Computed values

Formula & System & Theory & Remark & Areal density of O(film)–Hf(electrode) contacts [per nm²] & Smallest interatomic separation between film-side O and electrode-side Hf [Å] & ⟨d⟩ of O(film)–Hf(electrode) contacts [Å] & Areal density of Zr(film)–Hf(electrode) contacts [per nm²] & Smallest interatomic separation between film-side Zr and electrode-side Hf [Å] & ⟨d⟩ of Zr(film)–Hf(electrode) contacts [Å] \\
\hline
zero-bias junction of FE ZrO2(001) (Pca2_1) with Hf-terminated HfN(111) on both sides & 8 cation planes thick, rock-salt HfN strained to fit the film, abrupt single-domain model, polarization counted from cubic fluorite, at the interface that the polarization points toward & r²SCAN+rVV10 & not checked against measurements; the film reconstructed here & 22.5 & 2.17 & 2.26 & 27.5 & 3.00 & 3.44 \\